Q: What does r²SCAN give for K3TaSeTe3 [Cmc21] (Cm order with 39% unlike pairs)?
A: The me* is 0.96 m_0.